Relaxed structures from a DFT study of P on Si's site near the interface of SiO2 on Si3N4

They can include metastable forms and reference structures, such as a clean host or a free molecule. Learned potentials proposed many of the starting structures, and made any amorphous part.

A periodic cell (H11N81O75PSi96, net moment 1 μB), relaxed in r2SCAN:
264
Lattice="11.3 0 0 0 11.3 0 0.0291 0.0511 25.4063" pbc="T T T"
O 6.322 10.156 0.148
N 1.811 6.448 0.274
Si 6.899 8.64 0.263
Si 3.219 9.734 0.299
O 10.52 10.587 0.338
O 8.994 5.901 0.354
N 10.735 7.851 0.412
Si 9.604 2.212 0.672
O 5.031 5.977 0.848
N 4.204 8.396 0.84
O 11.06 2.883 0.922
N 1.681 9.251 0.856
Si 1.114 1.931 1.002
Si 6.129 4.816 1.075
N 3.772 11.152 1.077
Si 3.468 3.862 1.2
N 8.296 3.082 1.28
Si 5.507 10.923 1.277
O 2.543 2.553 1.407
Si 10.015 6.605 1.391
N 6.251 1.06 1.591
N 5.066 3.522 1.651
N 9.242 0.841 1.84
Si 1.529 6.102 1.91
N 6.652 7.995 1.854
Si 10.615 11.11 1.904
N 11.211 5.483 1.962
Si 7.758 1.59 2.079
N 0.688 0.858 2.235
N 2.716 4.934 2.279
N 7.12 5.281 2.424
Si 5.051 8.444 2.394
Si 1.31 9.17 2.555
Si 5.491 2.183 2.681
Si 8.04 3.888 2.788
N 5.213 10.087 2.809
N 9.168 7.09 2.893
H 10.276 9.021 2.939
N 10.986 9.741 2.855
Si 3.747 11.026 2.868
Si 7.409 6.924 2.952
N 1.49 7.513 3.032
N 7.045 2.563 3.398
Si 10.996 4.587 3.418
H 3.621 6.931 3.471
N 2.386 10.164 3.497
N 4.268 1.294 3.587
N 0.91 3.403 3.697
N 9.504 3.823 3.715
N 4.419 7.503 3.698
Si 0.717 1.679 3.828
Si 2.414 4.229 3.81
H 9.724 1.826 4.072
N 10.473 1.27 4.452
Si 9.677 6.691 4.53
N 11.182 5.964 4.615
N 6.844 7.359 4.588
N 2.448 5.656 4.692
Si 1.359 6.894 4.691
N 1.961 1.12 4.909
N 3.447 3.511 4.974
Si 3.525 1.849 5.096
N 8.459 5.525 5.112
Si 1.898 10.69 5.088
H 7.404 2.451 5.2
Si 5.258 7.194 5.161
Si 9.047 3.985 5.439
N 0.333 10.382 5.665
Si 10.288 0.285 5.777
N 9.289 7.746 5.85
N 8.07 2.681 5.948
Si 3.316 4.972 5.942
Si 7.805 6.814 5.926
N 4.877 5.647 6.017
N 1.863 7.671 6.188
N 3.081 10.117 6.226
H 10.898 4.928 6.344
N 8.927 10.654 6.27
H 5.561 10.656 6.399
N 10.204 4.246 6.63
N 5.078 8.255 6.56
N 4.183 1.513 6.672
Si 3.363 8.498 6.786
Si 9.307 9.056 6.893
Si 4.291 11.107 6.956
N 10.746 0.827 7.309
N 2.277 5.144 7.351
Si 5.801 5.246 7.43
N 7.017 6.525 7.401
Si 0.37 10.614 7.372
Si 7.479 2.461 7.541
N 6.073 3.518 7.643
Si 1.826 6.77 7.725
N 7.71 9.132 7.749
Si 7.993 10.869 7.75
N 6.808 0.842 7.913
Si 6.341 8.109 7.858
N 10.772 9.265 7.95
N 1.643 0.181 8.146
Si 4.684 2.526 8.081
Si 10.265 3.764 8.232
N 0.599 3.129 8.272
N 3.166 7.663 8.313
Si 0.542 1.466 8.41
N 8.936 2.688 8.5
Si 1.968 4.041 8.622
N 4.228 10.818 8.687
N 4.905 5.519 8.845
N 3.277 3.067 8.878
N 0.587 6.929 8.935
Si 5.673 0.346 9.233
N 8.887 11.145 9.193
Si 0.247 8.584 9.303
Si 4.297 6.994 9.438
Si 2.608 10.94 9.434
N 5.621 8.123 9.467
Si 9.411 1.444 9.595
N 10.227 4.831 9.576
H 5.276 4.961 9.607
N 5.108 1.836 9.705
N 1.704 9.521 9.873
N 11.096 1.248 9.974
H 9.365 4.827 10.101
N 1.713 4.809 10.157
Si 0.248 5.716 10.198
N 6.475 10.624 10.299
Si 3.578 2.274 10.416
N 2.425 0.969 10.669
Si 8.06 11.156 10.682
Si 5.868 9.117 10.847
N 10.905 8.667 10.893
N 8.442 1.559 10.989
N 3.862 6.476 11.034
H 8.794 7.033 11.042
Si 0.656 0.843 11.378
Si 2.927 5.001 11.35
Si 1.176 9.193 11.471
N 3.676 3.457 11.711
N 11.164 6.229 11.836
Si 9.972 7.523 11.771
O 7.04 8.721 11.939
N 4.464 9.161 11.912
N 8.707 10.734 12.242
Si 3.763 7.621 12.319
N 0.951 10.659 12.283
N 2.034 7.991 12.405
Si 9.084 1.15 12.502
N 10.787 1.579 12.604
O 2.228 5.389 12.78
O 5.614 4.724 12.937
Si 1.148 6.59 12.937
Si 7.434 9.92 13.013
N 6.087 11.049 13.038
Si 4.533 3.523 13.258
N 9.615 8.143 13.33
Si 4.607 10.233 13.317
H 10.185 8.961 13.526
O 3.263 11.123 13.529
O 5.413 2.228 13.6
O 8.047 1.614 13.69
N 4.655 7.036 13.757
Si 1.702 10.734 13.809
Si 6.011 5.946 13.924
O 7.461 6.734 13.909
Si 6.509 1.128 13.968
Si 0.121 1.875 14.141
O 1.21 3.06 14.186
O 0.83 6.858 14.518
Si 8.415 7.928 14.535
O 0.914 0.548 14.638
O 3.609 3.732 14.623
O 1.525 9.406 14.683
N 7.564 9.427 14.665
N 4.839 9.53 14.9
O 10.268 2.189 15.208
O 6.19 5.144 15.336
Si 4.513 7.901 15.25
Si 2.253 3.278 15.423
O 6.384 0.515 15.482
Si 1.526 7.999 15.462
Si 6.271 10.175 15.647
O 3.045 7.601 15.84
O 9.121 7.753 15.977
O 2.429 1.864 16.258
O 5.63 7.386 16.339
O 1.526 4.35 16.456
Si 6.327 5.953 16.728
Si 10.239 1.988 16.806
O 10.506 5.778 16.846
O 0.808 8.227 16.883
O 8.737 1.558 17.146
O 0.078 0.949 17.268
O 7.823 6.087 17.346
Si 9.303 6.776 17.251
O 6.111 9.952 17.258
Si 1.686 0.889 17.383
Si 0.218 4.651 17.415
O 1.971 10.566 17.486
O 10.585 3.352 17.567
O 5.465 5.115 17.769
Si 1.213 9.244 18.096
Si 7.961 1.778 18.538
O 4.658 2.795 18.467
O 7.264 3.241 18.609
Si 5.809 10.765 18.637
O 6.821 0.691 18.694
O 9.672 7.496 18.672
O 11.088 9.699 18.73
O 4.359 0.164 18.823
O 2.236 1.569 18.754
Si 5.793 3.909 18.779
O 0.619 5.079 18.908
Si 3.79 1.639 19.202
O 2.089 8.386 19.187
Si 9.98 8.841 19.549
O 9.051 1.469 19.684
O 8.557 9.567 19.772
O 6.027 9.824 19.944
O 5.745 4.629 20.219
O 3.814 6.538 20.228
Si 0.717 4.981 20.517
Si 2.494 7.466 20.483
O 3.839 2.084 20.757
O 1.803 3.82 20.813
O 1.286 6.454 20.938
Si 7.368 9.831 20.859
Si 4.825 5.61 21.118
O 10.612 8.752 21.056
Si 8.954 0.987 21.226
O 10.62 4.568 21.291
O 7.654 11.321 21.486
O 10.23 0.071 21.605
Si 3.092 3.246 21.599
O 2.884 8.469 21.705
O 8.909 2.418 21.993
O 3.987 4.536 22.008
O 5.769 6.551 22.008
O 7.278 8.707 22.021
Si 10.844 9.973 22.133
Si 10.008 3.538 22.434
O 1.125 10.287 22.352
O 2.627 2.523 22.947
O 11.248 2.621 22.901
Si 6.811 7.404 22.893
Si 2.194 9.222 22.947
O 8.093 6.471 23.262
O 10.134 9.481 23.498
O 9.318 4.298 23.694
Si 1.278 2.778 23.771
O 1.257 8.171 23.759
O 3.696 6.633 24.051
O 3.228 9.829 24.053
O 1.219 4.341 24.317
Si 8.327 5.352 24.425
P 2.456 5.524 24.446
N 6.145 7.794 24.423
H 9.487 1.77 24.711
O 1.299 1.567 24.86
O 6.908 4.77 25.007
O 3.453 4.439 25.071
Si 9.982 9.273 25.088
Si 4.729 7.196 25.176
Si 1.083 7.987 25.345
O 8.469 8.896 25.379

A periodic cell (H11N81O75PSi96, charge +1), relaxed in r2SCAN:
264
Lattice="11.3 0 0 0 11.3 0 0.0291 0.0511 25.4063" pbc="T T T"
O 6.3 10.162 0.132
Si 6.878 8.649 0.248
N 1.818 6.539 0.304
Si 3.214 9.758 0.308
O 10.491 10.602 0.35
O 8.969 5.938 0.367
N 10.709 7.884 0.417
Si 9.586 2.181 0.6
O 11.122 2.764 0.634
O 4.951 5.926 0.745
N 4.186 8.402 0.83
N 1.669 9.31 0.874
Si 1.123 1.812 0.955
Si 6.096 4.817 1.04
N 3.773 11.172 1.076
Si 3.404 3.873 1.15
O 2.519 2.52 1.254
N 8.34 3.108 1.255
Si 5.508 10.942 1.27
Si 10.002 6.629 1.397
N 6.254 1.083 1.559
N 5.016 3.522 1.57
N 9.234 0.862 1.826
N 6.624 7.985 1.827
N 11.205 5.489 1.936
Si 1.522 6.128 1.923
Si 10.583 11.111 1.927
Si 7.755 1.626 2.059
N 0.662 0.859 2.244
N 2.686 4.921 2.261
N 7.082 5.292 2.387
Si 5.042 8.459 2.394
Si 5.47 2.205 2.637
Si 1.305 9.197 2.574
Si 8.037 3.918 2.758
N 5.215 10.103 2.797
Si 7.388 6.926 2.942
N 9.148 7.099 2.886
N 10.972 9.745 2.866
Si 3.748 11.044 2.871
N 1.483 7.532 3.035
H 10.268 9.023 2.979
N 7.022 2.608 3.348
Si 10.986 4.607 3.41
H 3.571 7 3.482
N 2.387 10.186 3.501
N 4.256 1.323 3.56
N 0.898 3.411 3.667
N 9.492 3.844 3.696
N 4.408 7.52 3.689
Si 0.705 1.693 3.837
Si 2.401 4.239 3.808
H 9.714 1.856 4.091
N 10.458 1.274 4.442
Si 9.66 6.703 4.527
N 11.169 5.98 4.595
N 6.826 7.371 4.569
N 2.436 5.669 4.679
Si 1.347 6.908 4.701
N 1.958 1.138 4.9
N 3.436 3.527 4.965
Si 3.523 1.867 5.092
N 8.437 5.538 5.089
Si 1.895 10.709 5.099
H 7.372 2.473 5.197
Si 5.244 7.208 5.159
Si 9.028 4.002 5.43
N 0.328 10.396 5.658
Si 10.279 0.293 5.777
N 9.275 7.756 5.84
N 8.054 2.694 5.93
Si 3.305 4.989 5.938
Si 7.789 6.828 5.914
N 4.866 5.66 6.006
N 1.856 7.684 6.187
N 3.08 10.13 6.221
H 10.878 4.948 6.34
N 8.919 10.661 6.263
H 5.559 10.668 6.383
N 10.185 4.264 6.619
N 5.072 8.269 6.553
N 4.184 1.525 6.658
Si 3.359 8.512 6.79
Si 9.3 9.065 6.892
Si 4.293 11.12 6.951
N 10.741 0.839 7.301
N 2.269 5.156 7.341
Si 5.791 5.256 7.424
N 7.007 6.536 7.388
Si 0.362 10.625 7.37
Si 7.472 2.47 7.534
N 6.067 3.53 7.63
Si 1.82 6.781 7.728
N 7.704 9.141 7.742
Si 7.987 10.88 7.747
N 6.801 0.852 7.903
Si 6.335 8.12 7.858
N 10.766 9.271 7.941
N 1.639 0.192 8.134
Si 4.68 2.539 8.077
Si 10.258 3.776 8.223
N 0.593 3.143 8.251
N 3.163 7.673 8.311
Si 0.539 1.48 8.403
N 8.932 2.695 8.483
Si 1.961 4.052 8.616
N 4.225 10.831 8.678
N 4.898 5.53 8.838
N 3.271 3.077 8.867
N 0.579 6.94 8.931
Si 5.67 0.357 9.23
N 8.884 11.155 9.185
Si 0.241 8.595 9.301
Si 4.295 7.004 9.44
Si 2.603 10.952 9.427
N 5.619 8.133 9.465
Si 9.408 1.455 9.586
N 10.222 4.84 9.568
H 5.268 4.969 9.598
N 5.104 1.849 9.696
N 1.7 9.533 9.864
N 11.094 1.261 9.964
N 1.71 4.82 10.149
H 9.358 4.84 10.091
Si 0.242 5.725 10.196
N 6.474 10.635 10.293
Si 3.574 2.287 10.411
N 2.422 0.981 10.659
Si 8.06 11.168 10.678
Si 5.872 9.127 10.848
N 10.902 8.678 10.89
N 8.441 1.572 10.979
N 3.862 6.485 11.033
H 8.79 7.045 11.041
Si 2.923 5.011 11.346
Si 0.654 0.854 11.372
Si 1.176 9.203 11.466
N 3.674 3.469 11.705
N 11.162 6.24 11.831
Si 9.969 7.534 11.769
O 7.049 8.734 11.935
N 4.47 9.168 11.913
N 8.711 10.75 12.237
Si 3.765 7.631 12.321
N 0.954 10.67 12.276
N 2.034 8 12.4
Si 9.083 1.168 12.494
N 10.79 1.591 12.595
O 2.224 5.397 12.775
O 5.612 4.733 12.949
Si 1.146 6.6 12.933
Si 7.444 9.932 13.011
N 6.095 11.059 13.036
Si 4.526 3.533 13.257
N 9.62 8.155 13.329
Si 4.616 10.242 13.317
H 10.193 8.971 13.526
O 3.272 11.13 13.519
O 5.399 2.234 13.6
O 8.039 1.64 13.672
N 4.659 7.049 13.762
Si 1.712 10.744 13.799
Si 6.014 5.957 13.931
O 7.464 6.747 13.916
Si 6.508 1.144 13.96
Si 0.114 1.876 14.138
O 1.169 3.09 14.221
O 0.835 6.867 14.517
Si 8.423 7.94 14.537
O 0.939 0.568 14.63
O 3.593 3.745 14.616
O 1.529 9.418 14.675
N 7.576 9.441 14.665
N 4.85 9.548 14.907
O 10.233 2.121 15.193
O 6.196 5.164 15.35
Si 4.52 7.919 15.253
Si 2.244 3.298 15.43
O 6.395 0.534 15.479
Si 1.533 8.011 15.454
Si 6.286 10.194 15.644
O 3.051 7.619 15.842
O 9.135 7.763 15.98
O 2.441 1.886 16.264
O 5.638 7.411 16.348
O 1.531 4.361 16.483
Si 6.337 5.981 16.735
Si 10.228 1.972 16.792
O 10.538 5.82 16.906
O 0.818 8.248 16.878
O 8.745 1.514 17.183
O 0.093 0.975 17.284
Si 9.314 6.806 17.267
O 6.148 9.982 17.264
Si 1.701 0.909 17.377
Si 0.211 4.641 17.428
O 7.832 6.116 17.367
O 10.531 3.371 17.499
O 1.996 10.588 17.47
O 5.47 5.148 17.782
Si 1.245 9.265 18.078
O 4.663 2.807 18.469
Si 7.965 1.8 18.555
O 7.269 3.264 18.591
Si 5.834 10.779 18.645
O 9.678 7.539 18.692
O 11.131 9.728 18.737
O 4.377 0.166 18.832
O 6.831 0.715 18.758
O 2.249 1.572 18.763
Si 5.798 3.926 18.768
O 0.611 4.955 18.952
Si 3.805 1.642 19.194
O 2.135 8.412 19.168
Si 10.022 8.878 19.554
O 9.039 1.548 19.737
O 8.612 9.62 19.812
O 6.061 9.834 19.954
O 5.737 4.622 20.223
O 3.795 6.528 20.297
Si 2.479 7.485 20.47
Si 0.743 4.969 20.555
O 3.853 2.078 20.762
O 1.823 3.801 20.887
O 1.25 6.486 20.855
Si 7.397 9.848 20.872
Si 4.832 5.592 21.14
O 10.68 8.81 21.065
Si 8.964 1.015 21.254
O 10.662 4.526 21.352
O 7.688 11.329 21.533
O 10.278 0.139 21.625
Si 3.134 3.244 21.614
O 2.82 8.509 21.702
O 5.776 6.538 22.024
O 7.3 8.704 22.02
O 8.979 2.413 22.088
O 4.048 4.489 22.067
Si 10.858 10.021 22.145
O 1.136 10.412 22.431
Si 10.043 3.56 22.505
Si 6.827 7.402 22.882
O 2.697 2.377 22.953
Si 2.19 9.275 22.96
O 11.31 2.646 23.06
O 8.104 6.465 23.263
O 1.514 5.334 23.397
O 10.129 9.532 23.497
Si 1.32 2.018 23.574
O 9.374 4.311 23.766
O 1.239 8.256 23.787
O 3.655 6.666 24.011
O 3.243 9.863 24.057
Si 8.332 5.365 24.442
P 2.453 5.721 24.446
N 6.129 7.8 24.4
H 9.341 1.711 24.667
O 1.362 1.136 24.871
O 3.14 4.436 25.03
O 6.906 4.771 24.988
Si 9.953 9.297 25.083
Si 4.721 7.227 25.156
O 8.442 8.904 25.339
Si 1.051 8.063 25.37

A periodic cell (H11N81O75PSi96, charge +1), relaxed in r2SCAN:
264
Lattice="11.3 0 0 0 11.3 0 0.0291 0.0511 25.4063" pbc="T T T"
O 6.285 10.131 0.131
Si 6.862 8.617 0.238
N 1.792 6.435 0.336
Si 3.208 9.723 0.301
O 10.494 10.574 0.305
O 8.981 5.9 0.36
N 10.716 7.841 0.403
Si 9.611 2.262 0.665
O 4.975 5.889 0.778
N 4.156 8.34 0.823
O 11.071 2.953 0.912
N 1.667 9.247 0.864
Si 1.136 2.026 1.057
Si 6.139 4.785 1.073
N 3.764 11.139 1.078
N 8.284 3.106 1.28
Si 5.499 10.91 1.275
Si 3.475 3.838 1.393
Si 9.99 6.611 1.405
N 6.258 1.037 1.604
O 2.549 2.546 1.662
N 5.084 3.501 1.703
N 9.252 0.872 1.793
N 6.608 7.95 1.817
Si 10.606 11.126 1.867
N 11.194 5.499 1.987
Si 1.502 6.128 2.001
Si 7.766 1.597 2.063
N 0.668 0.879 2.198
N 2.702 4.973 2.362
N 7.098 5.279 2.426
Si 5.021 8.411 2.388
Si 1.29 9.191 2.571
Si 5.513 2.143 2.725
Si 8.027 3.891 2.806
N 10.968 9.766 2.833
N 5.196 10.053 2.791
N 9.14 7.11 2.888
Si 3.744 11.017 2.883
Si 7.383 6.922 2.957
H 10.252 9.057 2.951
N 1.466 7.539 3.071
N 7.066 2.542 3.404
Si 10.964 4.609 3.456
H 3.602 6.895 3.487
N 2.372 10.177 3.5
N 4.293 1.265 3.624
N 0.864 3.417 3.731
N 9.48 3.838 3.734
N 4.393 7.483 3.696
Si 0.695 1.682 3.83
Si 2.359 4.239 3.885
H 9.715 1.869 4.102
N 10.448 1.258 4.427
Si 9.646 6.722 4.534
N 11.151 5.994 4.626
N 6.815 7.382 4.577
N 2.403 5.669 4.749
Si 1.33 6.92 4.744
N 1.95 1.132 4.893
N 3.422 3.52 5.002
Si 3.514 1.855 5.114
N 8.425 5.553 5.097
Si 1.885 10.704 5.099
H 7.404 2.449 5.215
Si 5.235 7.205 5.171
Si 9.016 4.021 5.465
N 0.318 10.394 5.661
Si 10.27 0.295 5.776
N 9.262 7.774 5.845
Si 7.779 6.843 5.924
N 8.061 2.702 5.961
Si 3.304 4.988 5.981
N 4.866 5.657 6.022
N 1.837 7.702 6.22
N 3.074 10.135 6.225
N 8.908 10.671 6.271
H 10.826 5.022 6.391
H 5.553 10.67 6.398
N 5.059 8.27 6.561
N 4.172 1.525 6.68
N 10.154 4.314 6.663
Si 3.349 8.519 6.806
Si 9.289 9.077 6.902
Si 4.286 11.121 6.963
N 10.736 0.848 7.297
N 2.271 5.167 7.381
Si 5.791 5.261 7.441
N 7.002 6.546 7.399
Si 0.354 10.632 7.374
Si 7.465 2.478 7.557
N 6.059 3.534 7.647
Si 1.815 6.79 7.756
N 7.693 9.152 7.751
Si 7.977 10.89 7.755
N 6.791 0.86 7.915
Si 6.327 8.128 7.868
N 10.755 9.28 7.949
N 1.629 0.2 8.14
Si 4.669 2.543 8.092
N 0.578 3.153 8.263
Si 10.244 3.791 8.254
N 3.159 7.684 8.328
Si 0.526 1.488 8.406
N 8.924 2.705 8.507
Si 1.948 4.056 8.64
N 4.215 10.832 8.689
N 3.259 3.081 8.881
N 4.898 5.537 8.854
N 0.569 6.946 8.949
Si 5.66 0.362 9.239
N 8.877 11.165 9.192
Si 0.229 8.604 9.309
Si 2.592 10.96 9.435
Si 4.291 7.01 9.451
N 5.612 8.14 9.472
Si 9.4 1.463 9.602
N 10.21 4.849 9.6
H 5.261 4.974 9.616
N 5.094 1.852 9.709
N 1.688 9.542 9.87
N 11.086 1.266 9.969
H 9.36 4.823 10.144
N 1.697 4.822 10.172
Si 0.234 5.733 10.217
N 6.466 10.641 10.298
Si 3.565 2.292 10.423
N 2.412 0.987 10.667
Si 8.05 11.174 10.684
N 10.892 8.688 10.896
Si 5.858 9.138 10.854
N 8.43 1.578 10.992
N 3.85 6.495 11.04
H 8.783 7.052 11.051
Si 0.646 0.861 11.377
Si 2.916 5.019 11.36
Si 1.166 9.213 11.473
N 3.673 3.478 11.71
N 11.154 6.251 11.847
Si 9.962 7.545 11.777
O 7.032 8.742 11.939
N 4.454 9.186 11.914
N 8.703 10.751 12.238
Si 3.754 7.645 12.322
N 0.944 10.678 12.283
N 2.024 8.011 12.407
Si 9.079 1.167 12.503
N 10.78 1.598 12.597
O 2.22 5.411 12.788
O 5.619 4.755 12.915
Si 1.14 6.611 12.944
Si 7.429 9.943 13.01
N 6.083 11.074 13.038
Si 4.545 3.551 13.248
N 9.619 8.173 13.332
Si 4.601 10.259 13.32
H 10.187 8.994 13.523
O 3.255 11.147 13.532
O 5.425 2.258 13.594
O 8.052 1.628 13.698
N 4.655 7.061 13.752
Si 1.695 10.755 13.81
Si 6.016 5.976 13.904
O 7.464 6.766 13.897
Si 6.51 1.151 13.97
Si 0.122 1.899 14.129
O 1.231 3.066 14.149
O 0.828 6.878 14.525
Si 8.417 7.957 14.529
O 0.896 0.565 14.639
O 3.622 3.767 14.611
O 1.523 9.427 14.685
N 7.566 9.453 14.658
N 4.839 9.557 14.904
O 10.284 2.243 15.204
Si 4.515 7.925 15.245
O 6.2 5.168 15.312
Si 2.265 3.296 15.391
O 6.381 0.538 15.485
Si 1.53 8.019 15.461
Si 6.28 10.196 15.639
O 3.049 7.623 15.84
O 9.121 7.788 15.972
O 2.45 1.88 16.222
O 5.639 7.411 16.328
O 1.52 4.357 16.425
Si 6.338 5.98 16.7
Si 10.255 2.016 16.797
O 10.505 5.797 16.813
O 0.814 8.243 16.887
O 8.766 1.548 17.144
Si 9.307 6.796 17.229
Si 1.705 0.913 17.347
O 0.099 0.984 17.257
O 7.831 6.105 17.331
O 6.161 9.96 17.253
Si 0.217 4.672 17.379
O 1.979 10.59 17.464
O 10.583 3.378 17.575
O 5.479 5.136 17.739
Si 1.217 9.277 18.081
O 4.709 2.801 18.383
Si 7.994 1.788 18.531
O 7.306 3.257 18.581
Si 5.844 10.778 18.619
O 6.852 0.706 18.714
O 2.273 1.593 18.713
Si 5.833 3.919 18.721
O 9.679 7.51 18.656
O 11.093 9.727 18.724
O 4.387 0.169 18.764
O 0.635 5.129 18.864
Si 3.836 1.652 19.118
O 2.098 8.44 19.19
Si 9.989 8.852 19.526
O 9.079 1.497 19.692
O 8.573 9.584 19.78
O 6.04 9.854 19.947
O 3.855 6.587 20.146
O 5.781 4.642 20.167
Si 2.524 7.487 20.442
Si 0.744 5.003 20.462
O 3.911 2.12 20.67
O 1.813 3.815 20.742
O 1.34 6.456 20.914
Si 7.382 9.864 20.856
Si 4.854 5.643 21.026
O 10.626 8.742 21.034
Si 8.999 0.997 21.224
O 10.647 4.597 21.252
O 7.692 0.044 21.498
Si 3.147 3.282 21.477
O 10.269 0.071 21.614
O 2.918 8.439 21.715
O 3.992 4.591 21.917
O 9.01 2.417 22.018
O 5.764 6.572 21.968
O 7.272 8.742 22.029
Si 10.85 9.95 22.117
Si 10.041 3.604 22.418
O 1.13 10.248 22.372
O 2.723 2.553 22.844
Si 6.798 7.425 22.857
Si 2.207 9.191 22.942
O 11.324 2.81 22.998
O 8.073 6.508 23.273
O 10.143 9.436 23.479
Si 1.44 2.962 23.675
O 9.324 4.358 23.666
O 1.528 4.747 23.764
O 1.311 8.105 23.776
O 3.611 6.463 24.039
O 3.231 9.803 24.057
Si 8.316 5.376 24.418
N 6.078 7.78 24.383
H 9.522 1.844 24.693
P 2.524 5.526 24.655
O 1.522 1.921 24.899
O 6.904 4.769 24.996
Si 9.95 9.257 25.064
O 3.278 4.307 25.233
Si 4.712 7.163 25.165
O 8.433 8.863 25.333
Si 1.059 7.999 25.358
